| Crystal | Space group | System | Method | Result |
|---|---|---|---|---|
| VAu₄ | #12 | - | r²SCAN | cell parameter a 9.203 Å; b 3.993 Å; c lattice constant 6.515 Å; density ρ 16.38 g/cm3; average distance from each atom to its closest neighbor 2.832 Å; angle between the a and c axes of the conventional cell 134.7 deg |
| Al2NP | R3m | at 5 GPa | r²SCAN | cell parameter a 3.409 Å; c lattice constant 17.19 Å; density ρ 2.849 g/cm3; average distance from each atom to its closest neighbor 2.004 Å; minimum distance from N to its nearest neighbors 1.880 Å; longest N bond length in the first coordination shell 2.034 Å |
| BaHfAu2Ga2 | Amm2 | - | r²SCAN | cell parameter a 7.887 Å; b 4.470 Å; c lattice constant 7.766 Å; density ρ 10.30 g/cm3; average distance from each atom to its closest neighbor 2.805 Å; average bond length from Hf to its 12 closest atoms 2.961 Å |
| Ga₅N₂As₃ | #160 | at 9 GPa | r²SCAN | cell parameter a 3.586 Å; c lattice constant 44.48 Å; density ρ 6.046 g/cm3; average distance from each atom to its closest neighbor 2.125 Å; minimum distance from Ga to its nearest neighbors 1.909 Å; longest Ga bond length in the first coordination shell 2.374 Å |